DFT results

According to r2SCAN meta-GGA, Ba4As2S (Fd-3m) (on the lattice of Ba4P2S) has a ⟨dNN⟩ of 3.129 Å and a ⟨d⟩ from the As site to its 6 NNs of 3.221 Å.
According to r2SCAN meta-GGA, In₂Al₄P₃Sb₃ (P3m1, #156) (-3% equibiaxial strain in (0001), other strain components zero) has a ⟨dNN⟩ of 2.461 Å, a minimum distance from Al to its nearest neighbors of 2.333 Å and a longest Al bond length in the first coordination shell of 2.633 Å.
At the r2SCAN meta-GGA level, Ga₃PAsSb (P3m1, #156) (uniaxially strained by +2% along [0001], zero transverse strain) shows a ⟨dNN⟩ of 2.463 Å, a minimum distance from Ga to its nearest neighbors of 2.379 Å and a longest Ga bond length in the first coordination shell of 2.693 Å.
According to r2SCAN meta-GGA, Sn₃Ge (I4̄2d, #122) (in the unit cell of Sn₃Pb) has a ⟨dNN⟩ of 2.999 Å and a ⟨d⟩ from the Ge site to its 6 NNs of 3.026 Å.
According to HSE06 hybrid DFT, La₄PdO₇ (C2/m, #12) (uniaxially strained by +1% along [001], zero transverse strain) has a ⟨dNN⟩ of 2.235 Å, a minimum distance from Pd to its nearest neighbors of 2.023 Å and a longest Pd bond length in the first coordination shell of 2.030 Å.
According to r2SCAN meta-GGA, PtRh₃Cu₂Al₁₀ (Amm2, #38) (in the unit cell of Ag₃PtCu₂Al₁₀) has a ⟨dNN⟩ of 2.611 Å and a ⟨d⟩ from the Rh site to its 12 NNs of 2.712 Å.
According to r2SCAN meta-GGA, CoCu3Ni4 (P4/mmm) (on the lattice of CoPt3Ni4) has a ⟨dNN⟩ of 2.557 Å and a ⟨d⟩ from the Cu site to its 12 NNs of 2.624 Å.
According to HSE06 hybrid DFT, open-framework Si (Si24) (Cmcm) (+1.6% uniaxial strain along [001], other dimensions held) has a ⟨dNN⟩ of 2.344 Å, a minimum distance from Si to its nearest neighbors of 2.338 Å and a longest Si bond length in the first coordination shell of 2.386 Å.
At the r2SCAN meta-GGA level, CrRu₂MgZn (Pmmn, #59) (+2.25% equibiaxial strain in (100), other strain components zero) shows a ⟨dNN⟩ of 2.575 Å, a minimum distance from Cr to its nearest neighbors of 2.490 Å and a longest Cr bond length in the first coordination shell of 3.150 Å.
At the HSE06 hybrid DFT level, Sr₂MnWO₆ (P2₁/c, #14) (+2.4% equibiaxial strain in (100), other strain components zero) (remark: not the ground state) shows a ⟨dNN⟩ of 2.080 Å, a minimum distance from W to its nearest neighbors of 1.925 Å and a longest W bond length in the first coordination shell of 1.931 Å.
According to r2SCAN meta-GGA, Zr₂NiSi₂ (Immm, #71) (in the unit cell of Zr₂PdSi₂) has a ⟨dNN⟩ of 2.563 Å and a ⟨d⟩ from the Ni site to its 4 NNs of 2.383 Å.
According to GGA-PBEsol, Ta₃Mn₂Ag (P4/mmm, #123) (in the unit cell of Hf₃Mn₂Ag) has a ⟨dNN⟩ of 2.732 Å and a first-shell ⟨d⟩ at the Ta site of 2.793 Å.
According to r2SCAN meta-GGA, Ba₄Co₂AuZn (P6̄m2, #187) (in the unit cell of Ba₄Rh₂AuZn) has a ⟨dNN⟩ of 3.014 Å and a ⟨d⟩ from the Co site to its 3 NNs of 2.624 Å.
At the r2SCAN meta-GGA level, Ta₃Co₄Ge₄ (Immm, #71) (in the unit cell of Zr₃Co₄Ge₄) shows a ⟨dNN⟩ of 2.486 Å and a first-shell ⟨d⟩ at the Ta site of 2.807 Å.
At the GGA-PBEsol level, BaMoF₆ (R3̄, #148) (applied [112̄0]–[0001] shear of +1.12%) shows a ⟨dNN⟩ of 2.030 Å, a minimum distance from F to its nearest neighbors of 1.955 Å and a longest F bond length in the first coordination shell of 1.958 Å.
According to r2SCAN meta-GGA, Cd₅Li₄ (I4/mmm, #139) (in the unit cell of Au₅Li₄) has a ⟨dNN⟩ of 2.786 Å and a ⟨d⟩ from the Cd site to its 12 NNs of 2.843 Å.
According to GGA-PBEsol, Pd3Cu4 (Immm) (on the lattice of Pd3Au4) has a ⟨dNN⟩ of 2.790 Å and a ⟨d⟩ from the Cu site to its 12 NNs of 2.818 Å.
According to r2SCAN meta-GGA, ZrRuSi (P6̄2m, #189) (applied [11̄00]–[0001] shear of +3.6%) has a ⟨dNN⟩ of 2.559 Å, a minimum distance from Zr to its nearest neighbors of 2.686 Å and a longest Zr bond length in the first coordination shell of 3.101 Å.
According to r2SCAN+D3(BJ), SrPbCl6 (R-3m) (on the lattice of SrPtCl6) has a ⟨dNN⟩ of 2.539 Å and a ⟨d⟩ from the Pb site to its 6 NNs of 2.462 Å.
According to HSE06+D3, SiS2 (I4/mcm) (on the lattice of SiSe2) has a ⟨dNN⟩ of 2.157 Å and a ⟨d⟩ from the S site to its 2 NNs of 2.157 Å.
At the HSE06 hybrid DFT level, MgLa₂HfO₆ (R3̄, #148) (in the unit cell of MgLa₂GeO₆) shows a ⟨dNN⟩ of 2.044 Å and a ⟨d⟩ from the Hf site to its 6 NNs of 2.006 Å.
At the r2SCAN meta-GGA level, RaIrNiSe₆ (P6̄m2, #187) shows a ⟨dNN⟩ of 2.549 Å and a ⟨d⟩ from the Ni site to its 6 NNs of 2.398 Å.
At the r2SCAN+rVV10 level, PbSrPBr (R3m, #160) (uniaxially strained by +1.5% along [11̄00], zero transverse strain) shows a ⟨dNN⟩ of 2.952 Å, a minimum distance from P to its nearest neighbors of 2.846 Å and a longest P bond length in the first coordination shell of 3.051 Å.
At the r2SCAN meta-GGA level, Ba₃BiAs₄ (Immm, #71) (uniaxially strained by +2.25% along [001], zero transverse strain) shows a ⟨dNN⟩ of 2.882 Å, a minimum distance from As to its nearest neighbors of 2.456 Å and a longest As bond length in the first coordination shell of 2.456 Å.
At the r2SCAN meta-GGA level, MnP-type MoAs (Pnma) (+6.75% shear strain between [001] and [010]) shows a ⟨dNN⟩ of 2.537 Å, a minimum distance from Mo to its nearest neighbors of 2.537 Å and a longest Mo bond length in the first coordination shell of 2.688 Å.
According to HSE06+D3, GaAl₂Se₃ (C2/m, #12) (in the unit cell of GaAl₂Te₃) has a ⟨dNN⟩ of 2.483 Å and a ⟨d⟩ from the Se site to its 3 NNs of 2.532 Å.
According to HSE06 hybrid DFT, Ag₂ZnSnS₃Te (Cm, #8) (applied [100]–[010] shear of +4.5%) has a ⟨dNN⟩ of 2.462 Å, a minimum distance from Ag to its nearest neighbors of 2.544 Å and a longest Ag bond length in the first coordination shell of 2.793 Å.
According to r2SCAN+rVV10, Nb₂S₂SeTe (Pm, #6) (in the unit cell of Ti₂S₂SeTe) has a ⟨dNN⟩ of 2.538 Å and a first-shell ⟨d⟩ at the Nb site of 2.546 Å.
According to GGA-PBEsol, Cr₃Pt₁₃ (Amm2, #38) (in the unit cell of Cr₃Ir₁₃) has a ⟨dNN⟩ of 2.604 Å and a ⟨d⟩ from the Pt site to its 12 NNs of 2.685 Å.
At the GGA-PBEsol level, Ta₃Fe₂Au (P4/mmm, #123) (in the unit cell of Zr₃Fe₂Au) shows a ⟨dNN⟩ of 2.739 Å and a first-shell ⟨d⟩ at the Ta site of 2.887 Å.
At the r2SCAN meta-GGA level, MoFeIr₂ (P4/mmm, #123) (uniaxially strained by +2.4% along [001], zero transverse strain) shows a ⟨dNN⟩ of 2.673 Å, a minimum distance from Mo to its nearest neighbors of 2.673 Å and a longest Mo bond length in the first coordination shell of 2.703 Å.
According to GGA-PBEsol, Ca₂LuNi₇P₃ (I4̄m2, #119) (in the unit cell of Ca₂LuPt₇P₃) has a ⟨dNN⟩ of 2.510 Å and a first-shell ⟨d⟩ at the Ni site of 2.577 Å.